Simulation summary

| Crystal | Symmetry | Case | Functional | Remark | Result |
|---|---|---|---|---|---|
| tetragonal Na<sub>2</sub>H<sub>4</sub>AlO<sub>4</sub>Cl | P4/nmm, No. 129 | neutral V<sub>Cl</sub>, 48-atom supercell | r2SCAN meta-GGA | - | average outward displacement of the defect's nearest neighbors -0.015 Å; maximum atomic displacement in the host lattice 0.077 Å |
| trigonal YInSe<sub>3</sub> | P3m1, No. 156 | - | rVV10 | - | enthalpy of formation -1.17 eV atom⁻¹ |
| tetragonal Ag<sub>5</sub>Al | P4/mmm, No. 123 | neutral V<sub>Ag</sub> (site 2 of 3), 24-atom simulation cell, Ag-rich chemical potentials | HSE06 hybrid DFT | doubtful: it includes the strain energy of another functional's geometry | defect formation energy 0.77 eV |
| La2Pd3IrSn4 | P-4m2 | - | N12 | - | density of states within about 0.4 eV of the Fermi energy 0.631 states/eV per atom |
| La2Sb | P4/nmm | - | DFT-LDA | - | density of states within about 0.2 eV of the Fermi energy 1.141 states/eV per atom |
| orthorhombic EuNiSi<sub>2</sub>(001) | Cmcm, No. 63 | 8.0 Å slab | r2SCAN meta-GGA | not the ground state | surface formation energy 1.34 J/m² |
| rhombohedral Ca<sub>2</sub>PdAl<sub>3</sub> | R-3m, No. 166 | neutral Al<sub>Ca</sub>, 24-atom supercell | optB88-vdW | - | density of states within about 0.4 eV of the Fermi energy 0.487 states/eV per atom |
| CdZn6O7 | C2 | neutral O vacancy (site 3 of 4), 28-atom cell | HSE06 hybrid DFT | - | calculated maximum gap around the Fermi energy 2.270 eV; calculated gap between the highest occupied and lowest unoccupied levels 2.270 eV |
| orthorhombic NbWS<sub>3</sub>Te | Pmm2, No. 25 | Ga<sub>W</sub> (10-fold site), 1/4 substitution | rVV10 | - | density of states within about 0.4 eV of the Fermi energy 0.341 states/eV per atom |
| tetragonal Pt<sub>3</sub>Cu(110) | P4/mmm, No. 123 | 9.7 Å slab | HISS | - | calculated VBM–CBM gap 0.00 eV |
| monoclinic Sc<sub>4</sub>SbS<sub>4</sub> | C2/m, No. 12 | - | DFT-LDA | - | density of states within about 0.4 eV of the Fermi energy 0.338 states/eV per atom |
| monoclinic NbTi<sub>2</sub>Te<sub>6</sub> | C2/m, No. 12 | - | r²SCAN+rVV10 | - | enthalpy of formation -0.71 eV atom⁻¹ |
| PdNiSn | P-62m | - | GGA-PBEsol | - | enthalpy of formation -0.33 eV atom⁻¹ |
| tetragonal NpRu<sub>2</sub>Si<sub>2</sub>(100) | I4/mmm, No. 139 | 6.2 Å slab | GGA-PBEsol | - | density of states within about 0.2 eV of the Fermi energy 1.978 states/eV per atom; spin polarization around the Fermi energy 72.82 % |
| rhombohedral SrLa<sub>2</sub>Ni<sub>9</sub> | R-3m, No. 166 | neutral V<sub>Ni</sub> (site 2 of 3), 36-atom supercell | GGA-PBEsol | - | spin polarization around the Fermi energy -8.44 %; maximum local spin moment 0.162 μ_B |
| rhombohedral PtAgF<sub>6</sub> | R-3, No. 148 | neutral Ag<sub>Pt</sub>, 32-atom supercell | optB88-vdW | - | density of states within about 0.4 eV of the Fermi energy 0.530 states/eV per atom |